Calculated properties

| Formula | Case | Theory | net Bader charge of the carbon atom in the ground state [e] | C Bader charge (core-hole state, incl. hole charge) [e] |
|---|---|---|---|---|
| gaseous acetone | C atom (bonded to O and 2 C), isolated molecular species | r2SCAN on r2SCAN+rVV10 geometries | 1.03 | -0.01 |